Computed values

AgYPo2 in R-3m was studied in PET-MAD-S 1.6 (machine-learned potential), where its cell volume per atom equals 31.6 A^3/atom.
Within DFT-PBEsol, IrCu3 in C2/m ((001) plane strained biaxially by -1%) is found to have a cell volume per atom of 12.2 A^3/atom.
Within r²SCAN+D3(BJ), tetradecafluoropentacene in P2_1/c ((010) plane strained biaxially by -3%) is found to have an electron band mass of 2.23 m0.
MgNiSn2O6 in R3 (spins ferromagnetic) was studied in DFT (r2SCAN), where its magnetization M equals 0.20 μB/atom.
Al5SiS4 in I4/m was studied in PET-OMAD-S (machine-learned potential), where its cell volume per atom equals 16.8 A^3/atom.
Within DFT-PBEsol, ScCr4C4 in I4/m (at p = 4 GPa) is found to have a cell volume per atom of 9.8 A^3/atom.
Within SOGGA, In2Al4As5Sb in P3m1 is found to have a cell volume per atom of 25.4 A^3/atom.
C4H6N4O3Se2 in P-1 was studied in rVV10, where its electron band mass equals 2.52 m0.
Within PET-OMat-S (machine-learned potential), Pb4AsSbBr2 in P2/m is found to have a formation enthalpy of -0.42 eV/atom.
WMnFeZn in F-43m was studied in DFT-PBEsol, where its formation enthalpy equals 0.05 eV/atom.
Within hybrid DFT (HSE06), Pd4Ge in P4/nbm (remark: doubtful) is found to have a density of states N(E) averaged over approximately EF ± 0.2 eV of 0.323 states/eV per atom.
RbAu2PSe4 in I222 (+0.75% biaxial strain in the (001) plane) was studied in DFT (r2SCAN), where its electron band mass equals 0.79 m0.